First-principles data

r2SCAN shifted to the HSE06 gap + SOC predicts that SnPb$_3$Br$_6$Cl$_2$ (C2/m, #12) has a refractive index n at 40° from [100] (λ = 589 nm) of 2.35, a n (E ∥ b, λ = 589 nm) of 2.52 and a refractive index n for 589 nm light polarised at 36° to the c axis of 2.52.

r2SCAN+rVV10 shifted to the HSE06 gap predicts that C$_{12}$H$_8$CuI$_2$N$_2$O$_4$ (P2$_1$/c, #14) has a refractive index n for 589 nm light polarised at 27° to the c axis of 1.71, a n (E ∥ b, λ = 589 nm) of 1.78 and a refractive index n at 52° from [100] (λ = 589 nm) of 2.05.

r2SCAN shifted to the HSE06 gap predicts that MgBaO$_2$ (P4/nmm, #129) has an ordinary index n$_o$ at 589 nm (E ⊥ c) of 1.88 and an index of refraction along c at a wavelength of 589 nm of 1.93.

r2SCAN+U+rVV10 shifted to the HSE06 gap gives MnCdNaCl$_5$ (C2/c, #15) a n(589 nm) for E ⊥ bc of 1.75, a n (E ∥ b, λ = 589 nm) of 1.77 and an index of refraction along c at a wavelength of 589 nm of 1.77.

r2SCAN shifted to the HSE06 gap predicts that VUSr$_2$S$_6$ (P-1, #2) has a refractive index n for 589 nm light polarised at 22° to the c axis of 3.14, a refractive index for 589 nm light polarised at an angle of 60° to the b-axis of 3.28 and a refractive index n at 23° from [100] (λ = 589 nm) of 3.70.

r2SCAN+rVV10 shifted to the HSE06 gap gives CuP$_{10}$ (P-1, #2) a refractive index n at 13° from [100] (λ = 589 nm) of 3.26, a refractive index for 589 nm light polarised at an angle of 37° to the b-axis of 3.70 and a refractive index n for 589 nm light polarised at 54° to the c axis of 3.97.

r2SCAN shifted to the HSE06 gap predicts that RaCa$_2$C$_2$O$_6$F$_2$ (Cmcm, #63) has a RI at 589 nm (along a) of 1.67, a n (E ∥ b, λ = 589 nm) of 1.54 and an index of refraction along c at a wavelength of 589 nm of 1.66.

r2SCAN shifted to the HSE06 gap predicts that CeSr$_2$N$_2$Cl$_2$ (I4/mmm, #139) has an ordinary index n$_o$ at 589 nm (E ⊥ c) of 2.41 and an index of refraction along c at a wavelength of 589 nm of 1.99.